Simulation summary

crystal & space group & theory & remark & result \\
\hline
Zr$_2$Sn$_3$S$_{10}$ & P$\bar{3}$m1, no. 164 & MACE-MPA-0+D3(BJ) (machine-learned potential) & - & shear modulus (Hill average) 27.85 GPa; Young's modulus (Hill average) 70.09 GPa; elastic constant C11 149.8 GPa; elastic constant C12 44.94 GPa; elastic constant C13 15.20 GPa; elastic constant C33 52.49 GPa \\
HfW2ZrSi4 & Pm & MACE-MPA-0 (machine-learned potential) & - & shear modulus (Hill average) 69.49 GPa; Young's modulus (Hill average) 182.4 GPa; Poisson's ratio (Hill average) 0.313; longitudinal speed of sound in a polycrystal 5.081 km/s; transverse speed of sound in a polycrystal 2.653 km/s; elastic Debye temperature 352.4 K \\
LiHg$_2$TlSe$_4$ & I$\bar{4}$2m, no. 121 & PBEsol & - & shear modulus (Hill average) 12.06 GPa; Young's modulus (Hill average) 32.73 GPa; elastic constant C11 45.65 GPa; elastic constant C12 33.94 GPa; elastic constant C13 33.89 GPa; elastic constant C33 49.89 GPa \\
WSi & P4/nmm, no. 129 & PET-OMAD-S (machine-learned potential) & - & shear modulus (Hill average) 140.9 GPa; Young's modulus (Hill average) 351.8 GPa; elastic constant C11 334.1 GPa; elastic constant C12 193.7 GPa; elastic constant C13 159.3 GPa; elastic constant C33 404.7 GPa \\
Li$_2$Al$_2$Se$_3$Te & C2, no. 5 & SevenNet-0+D3(BJ) (machine-learned potential) & - & shear modulus (Hill average) 14.32 GPa; Young's modulus (Hill average) 38.07 GPa; Poisson's ratio (Hill average) 0.329; longitudinal speed of sound in a polycrystal 3.868 km/s; transverse speed of sound in a polycrystal 1.951 km/s; elastic Debye temperature 226.2 K \\
InGaSb2 & P2/m & PET-MAD-S 1.6 (machine-learned potential) & doubtful & shear modulus (Hill average) 17.75 GPa; Young's modulus (Hill average) 47.47 GPa; Poisson's ratio (Hill average) 0.337; longitudinal speed of sound in a polycrystal 3.271 km/s; transverse speed of sound in a polycrystal 1.621 km/s; elastic Debye temperature 182.1 K \\
SiTe$_2$ & I$\bar{4}$2d, no. 122 & PBEsol & - & shear modulus (Hill average) 9.71 GPa; Young's modulus (Hill average) 24.51 GPa; elastic constant C11 35.47 GPa; elastic constant C12 -2.46 GPa; elastic constant C13 18.62 GPa \\
K$_2$InGaH$_4$ & Amm2, no. 38 & MACE-MPA-0 (machine-learned potential) & - & shear modulus (Hill average) 9.73 GPa; Young's modulus (Hill average) 24.63 GPa; highest zone-centre vibration of the computed cell 1495 cm⁻¹; energy of mixing from KGaH2 and KInH2 in the Cmcm structure 8.322 meV/atom; Poisson's ratio (Hill average) 0.266; longitudinal speed of sound in a polycrystal 3.373 km/s \\
NaAuTe & F-43m & optB88-vdW & - & shear modulus (Hill average) 19.99 GPa; Young's modulus (Hill average) 53.02 GPa; elastic constant C11 68.66 GPa; elastic constant C12 41.94 GPa; elastic constant C44 26.19 GPa; Poisson's ratio (Hill average) 0.326 \\
Hf2W3CN4 & P3m1 & PET-OMat-S (machine-learned potential) & - & shear modulus (Hill average) 189.1 GPa; Young's modulus (Hill average) 473.5 GPa; elastic constant C11 586.6 GPa; elastic constant C12 170.0 GPa; elastic constant C13 170.6 GPa; elastic constant C33 673.5 GPa \\
KAgSnCl6 & P312 & PET-OMat-S (machine-learned potential) & - & shear modulus (Hill average) 4.00 GPa; Young's modulus (Hill average) 10.89 GPa; elastic constant C11 25.00 GPa; elastic constant C12 16.35 GPa; elastic constant C13 8.15 GPa; elastic constant C33 13.46 GPa \\
CdAl$_4$As$_4$S & R3m, no. 160 & SevenNet-l3i5 (machine-learned potential) & - & shear modulus (Hill average) 27.29 GPa; Young's modulus (Hill average) 71.41 GPa; elastic constant C11 103.0 GPa; elastic constant C12 43.05 GPa; elastic constant C13 38.55 GPa; elastic constant C33 112.8 GPa \\
Sc2LaSi6 & P6/mmm & PBEsol & - & shear modulus (Hill average) 29.82 GPa; Young's modulus (Hill average) 80.64 GPa; elastic constant C11 138.4 GPa; elastic constant C12 107.2 GPa; elastic constant C13 61.19 GPa; elastic constant C33 108.4 GPa \\
KBaSrO6I & R3 & r²SCAN & - & shear modulus (Hill average) 23.21 GPa; Young's modulus (Hill average) 59.78 GPa; elastic constant C11 76.27 GPa; elastic constant C12 18.44 GPa; elastic constant C13 35.87 GPa \\
AgCu5 & Cmmm & PET-OMat-S (machine-learned potential) & - & shear modulus (Hill average) 39.13 GPa; Young's modulus (Hill average) 106.8 GPa; Poisson's ratio (Hill average) 0.365; longitudinal speed of sound in a polycrystal 4.473 km/s; transverse speed of sound in a polycrystal 2.063 km/s; elastic Debye temperature 295.8 K \\
CaRh$_2$O$_6$ & P$\bar{3}$1m, no. 162 & MACE-MPA-0 (machine-learned potential) & - & shear modulus (Hill average) 37.17 GPa; Young's modulus (Hill average) 98.36 GPa; elastic constant C11 197.7 GPa; elastic constant C12 91.20 GPa; elastic constant C13 68.57 GPa; elastic constant C33 83.63 GPa \\